crystal; space group; case; theory; remark; calculated band-gap energy [eV]
Sc₂GeO₄; R-3m, #166; P = 3 GPa; r2SCAN; -; 2.45
NdRh2Cd; Pmma; -; HSE12s; 4f levels left out; 0.00
MgGeZnSe₃; P3m1, #156; lattice fixed to that of MgSnZnSe₃; sX-LDA; -; 0.52
tin telluride (SnTe₃); P2₁/m, #11; lattice fixed to that of FeTe₃; HSE06; -; 0.00